First-principles data

compound, symmetry, theory, R(450 nm) [%], R(550 nm) [%], R(633 nm) [%], R(650 nm) [%]
Pd5Au2Zn2, "C2/m, monoclinic", r2SCAN meta-GGA, 55, 61, 63, 63